DFT results

r²SCAN+rVV10 gives MoO₂F in P3₁21, #152 a signed spin polarisation of the current (majority +, minority −) of 0.00 %, an rms group velocity of electrons at the Fermi energy of 5.48 10⁵ m/s, a smallest principal value of the plasma frequency tensor of 3.52 eV, an electron mean free path–resistivity product λρ_0 of 17.2 10⁻¹⁶ Ω m², a ρ × λ (best axis) of 15.4 10⁻¹⁶ Ω m² and a (ρλ)_max (worst axis) of 22.7 10⁻¹⁶ Ω m².